Calculated properties

1. aqueous [Fe(C2H6O7P2)(OH)(H2O)3], octahedral, sextet, ligand bound by 2 phosphoryl O, protonated at alcohol O and phosphoryl O ×2; ligand, in any protonation state: 1-hydroxyethane-1,1-diphosphonate: B3LYP-D4/C-PCM with 12 explicit outer waters mean length of the Fe–O bonds to the ligand's phosphoryl donors 2.021 Å, average Fe–O distance to the hydroxo ligands 1.890 Å, mean iron–oxygen distance for inner-sphere water ligands 2.114 Å, no. of H-bonds donated to outer H₂O 6, number of H-bonds accepted by the solute from the outer waters 7